crystal; symmetry; case; functional; result
monoclinic Ga6PNAs3Sb; No. 6; -; GGA-PBEsol; "G_VRH 42.81 GPa; Hill Young's modulus EH 107.7 GPa; highest Gamma-point phonon wavenumber of the calculated cell 555.4 cm⁻¹; ΔH_mix relative to Ga6P2As3Sb (Pmm2) and Ga6N2As3Sb (Pmm2) 13.80 meV per atom; isotropic Poisson ratio (VRH) 0.258; longitudinal acoustic velocity (polycrystalline average) 4.934 km s⁻¹"
Ca2Pd6As3; P-62m; (10-10) surface, 12.6 Å film; GGA-PBEsol; work function φ 3.86 eV